DFT results

DFT (r2SCAN) gives trigonal K3Li2GaF9 (P-3m1) a spin stiffness D of 125 meV Å² and an exchange stiffness of 0.27 pJ/m.
r2SCAN with spin–orbit coupling predicts that tetragonal Y2CoIr4P3 (P-4m2) has an orbital moment of Y for c-axis magnetisation of -0.008 Bohr magnetons and an orbital moment μ_L of Y for spins parallel to the a axis of -0.005 Bohr magnetons.